crystal  symmetry  case  theory  remark  result
cyclo[C(CH2CH3)CCHCHCH](ads) on Ru(10-15)  -  -  RPBE//rev-vdW-DF2  the same calculation in rev-vdW-DF2 missed its lab check  formation energy relative to CH4(g) and H2(g) 7.63 eV
wurtzite GaN  P63mc  As on N's site next to a vacancy of N, charge +1, atom: N with 4 Ga at 1.90 to 2.00 Å, 3.2 Å from the defect  PBEsol ΔSCF on r2SCAN geometries  such values missed their lab check  N 1s core-level shift relative to the perfect crystal 0.58 eV
gas-phase dissociative ionization e⁻ + Cu(acac)(NH3) → Cu(NH3) + acac⁺ (rearranged) + 2 e⁻  -  acac: acetylacetonato  r2SCAN-D4//ωB97X-D3(BJ)  not checked against measurements  E_th (thermochemical, 0 K) 12.49 eV
ordered InAs0.25P0.75  P-43m, #215  Ru_i center, atomically ordered alloy, each species in equilibrium with its pure elemental phase  HSE06  a lower state may be missing; a hybrid suits this metal reservoir poorly; not checked against measurements  E_form (E_F at midgap) 2.44 eV; stable charge state q at midgap E_F 1 e; charge-state +2 formation energy (E_F at the VB maximum) 1.63 eV; charge-state +1 formation energy (E_F at the VB maximum) 1.87 eV; charge-state 0 formation energy (E_F at the VB maximum) 2.62 eV
the reaction CHCHCHCH(C)O* + O* → CHCCHCH(C)O* + OH* on Mo(111)  -  -  optB88-vdW//rev-vdW-DF2  not checked against measurements  surface reaction energy ΔE, each adsorbate in its own cell 0.70 eV
polar orthorhombic (Pca21) ZrO2 with Mg on 3.12% of the cation sites and compensating vacancies on 1.56% of the O sites  -  (001) film at -3% biaxial strain, one quasi-random Zr31MgO63 cell, single domain, axis 1 the long one and 3 along the polarization as counted from fluorite  r2SCAN+rVV10  functionals disagree widely  e33 (clamped-ion) 0.67 C m⁻²; internal-relaxation part of the piezoelectric stress coefficient e33 -0.95 C m⁻²
a-In–Ga–Zn–O with cation ratio In:Ga:Zn = 10:1:1  -  In atom (bonded to 6 O; 3.20 Å from the defect) at interstitial H (charge +1; as a hydroxyl; nearest metals In at 2.5 Å, In at 2.6 Å, In at 2.6 Å, In at 2.9 Å and In at 3.1 Å)  HSE06 on r2SCAN geometries  such values missed their lab check, which had only other elements; a learned potential made the glass  QCC C_Q for In-115 -145 MHz
third transition state in the aqueous cleavage of the Si-O bond of Si(NH2)(OH)2-OSiH3 (a cluster model of silicon oxynitride) by HF2⁻  -  3 further explicit waters, etchant at 1 mol/L, associative path; at this point: Si-O breaks  B3LYP-D4/C-PCM  -  silicon–oxygen separation along the bond to the leaving group 2.628 Å; imag. freq. (abs. value) 120 1/cm
Li2PdSb  F-43m, #216  -  PBEsol + Boltzmann transport with electron-phonon scattering  the same calculation in r2SCAN missed its lab check on Hall coefficients for a constant mean free path  ordinary Hall coefficient for ω_cτ ≪ 1 at 295 K (R_H < 0 for electrons) 2.37 ×10⁻¹⁰ m³/C; phonon-limited Hall mobility μ_H at 295 K 18 cm² V⁻¹ s⁻¹
OH/H-terminated Si(100)-(2×1) (one of each per dimer, all OH on the same side of the dimer row)  -  O atom (in Cl2MoO2; bonded to Mo, and to Si of the surface) of reacted MoO2Cl2 (inserted into a surface Si-Si bond), surface concentration Γ = 0.85 nm⁻²  r2SCAN on r2SCAN+rVV10 geometries  other products may be lower  ground-state q_Bader(O) -1.30 e
the reaction CH2NCH* → CH2* + HCN* on Ni/Si-terminated NiSi(010) (axes b < a < c)  -  -  r2SCAN+rVV10//rev-vdW-DF2  not checked against measurements  surface reaction energy ΔE, each adsorbate in its own cell -0.37 eV
4H-SiC  P63mc, #186  O_C center, Wyckoff 2b site, 4-fold coordinated by Si, mean neighbour distance 1.88 Å  HSE06  the host's gap may be too narrow  ε(2+/+) − E_v 2.13 eV; E_c − ε(2+/+) 1.01 eV; ε(+/0) − E_v 2.50 eV; E_c − ε(+/0) 0.64 eV
gaseous Cu(acac)2⁺  -  triplet, cation of: bis(acetylacetonato)copper  B2GP-PLYP-D3(BJ)//ωB97X-D3(BJ)  the singlet is spin-contaminated, so the true gap is probably about twice this; a ground state's spin is unsure  singlet–triplet electronic energy gap (E_S − E_T) 0.02 eV
hexagonal GeO2  -  Sn_Ge center  DD-RSH-CAM  -  distance between Sn and its nearest neighbor O in the +2 charge state 1.84 Å; magnitude of the Sn displacement from its lattice site for defect charge +2 1.15 Å; distance between Sn and its nearest neighbor O in the +1 charge state 1.87 Å; magnitude of the Sn displacement from its lattice site for defect charge +1 0.37 Å; distance between Sn and its nearest neighbor O in the 0 charge state 1.89 Å; magnitude of the Sn displacement from its lattice site for defect charge 0 0.06 Å
AlN(0001), with three F for every four top Al atoms  -  band of the Al-F stretch of F bonded to Al (3 modes per cell), simulation cell of 1.0 nm²  PBEsol  not checked against measurements; the slab has an unscreened polarization field  IR intensity per cell with the field normal to the surface 130 km/mol
rutile TiO2 with 5 Hf for Ti in 8 formula units  -  one quasi-random cell, stress-free, space group Imm2, the ideal rutile cell's axes a ≤ b, single domain at 0 K and fixed strain  PBEsol  the same calculation in r2SCAN+rVV10 missed its lab check; the cell is polar, so this may be a frozen ferroelectric's response; undoped rutile TiO2 comes out much too soft  effective dielectric constant along the c axis over a ±1 MV/cm field range 53.6; induced polarization along c at 1 MV/cm 4.66 μC/cm2; energy storage density at 1 MV/cm along c 2.32 J/cm³
V_O near the SiO2/Si0.75Ge0.25(001) interface, Si0.75Ge0.25 strained to Si  -  distance from interface 1 into Si0.75Ge0.25 = 0.3 Å, 2 bonds to Si  HSE06  one site in one model; shallow levels aren't counted  q (E_VBM ≤ E_F ≤ E_CBM, Si0.75Ge0.25) 0.00 e
O-atom loss on electron ionization of gaseous MoOI2 (products: MoI2⁺ + O + 2 e⁻)  -  -  CCSD(T)//ωB97X-D3(BJ)  not checked against measurements; some of this molecule's thresholds have a large triples correction  E_th (thermochemical, 0 K) 14.79 eV
electron-impact ion-pair formation from gas-phase SnF4(CO) giving SnF3(CO)⁺ and F⁻  -  -  r2SCAN-D4//ωB97X-D3(BJ)  not checked against measurements  E_th (thermochemical, 0 K) 10.18 eV
methyl-functionalized amorphous SiO2 (model of SiOCH) with 2.8 Si-CH3/nm² and 1.4 OH/nm²  -  reaction O-H* + Ru(EtCp)(dmpd) → O-Ru(dmpd)* + EtCpH (Ru(EtCp)(dmpd) = (2,4-dimethylpentadienyl)(ethylcyclopentadienyl)ruthenium), supercell area of 1.45 nm²  ωB97M-V//r2SCAN+rVV10  r2SCAN+rVV10 missed its lab check on barriers; one patch of a glass that a learned potential made; the slab may have a lower form  barrier height measured from the adsorbed state 2.17 eV; TS energy relative to separated reactants 1.08 eV
amorphous InGaZnO4 of low density (4.75 g/cm³)  -  O atom (bonded to 1 In, 1 Ga and 2 Zn; 3.99 Å from the defect) at interstitial H (charge +1; as a hydroxyl; nearest metals Ga at 2.4 Å, In at 2.6 Å, Zn at 2.8 Å, Ga at 3.2 Å and Zn at 3.3 Å)  HSE06 on r2SCAN geometries  such values missed their lab check; a learned potential made the glass  C_Q(¹⁷O) 2.04 MHz
abstraction IrF6(g) + H(g) → IrF5(g) + HF(g)  -  -  ωB97X-D3(BJ)  -  first reactant's reacting Ir–F bond length 1.83 Å; Mayer's bond order for the reacting iridium-fluorine bond in the first-listed reactant 0.96; Hirshfeld charge of Ir in the first reactant 0.87 e
YPt2Si2  I4/mmm, #139  r²SCAN geometry  r2SCAN  -  mean Fermi velocity v_F 6.20 ×10⁵ m/s
Rh  Fm-3m, #225  vacancy-mediated jump of one Si solute atom into an adjacent vacant Rh site, jump distance 2.69 Å, fractional displacement (0, 0.5, 0.5)  RPBE  not checked against measurements  migration energy E_m 0.43 eV